Calculated properties

crystal; case; functional; remark; result
gas-phase ligand exchange Ir(Me-amd)(CO)2 + Zn(C2H5)2 → Ir(C2H5)(CO)2 + Zn(Me-amd)(C2H5); Me-amd: N,N'-dimethylacetamidinate; ωB97M-V//ωB97X-D3(BJ); "not checked against measurements; DFT didn't confirm the whole path; the saddle lies below the separated products; part of the path wasn't followed, so the barrier may be higher"; enthalpy barrier at 298 K for the singlet channel relative to the free reactants 4.7 kJ/mol
the gas-phase ligand exchange ReF6 + TiCl4 → ReClF5 + TiCl3F; -; PBE0-D3(BJ)//ωB97X-D3(BJ); "not checked against measurements; strong spin-orbit coupling is left out"; doublet-path TS enthalpy at 298 K, elementary step 2 of 2, from separated reactants 53.6 kJ/mol